DFT results

With PET-OMat-S (machine-learned potential), we obtain for LaCa<sub>4</sub>Se<sub>5</sub> (I4/mmm) (remark: without LO-TO splitting) a highest zone-center phonon of 205 cm⁻¹.
With PBEsol, we obtain for YMg<sub>4</sub>Ca<sub>5</sub> (P4/mmm) (remark: without LO-TO splitting) a highest zone-center phonon of 207 cm⁻¹.